Calculated properties

According to r2SCAN+U, Ce2 Cl9 Na4 [P-3c1] has a site moments (Ce) of 1.30 μB.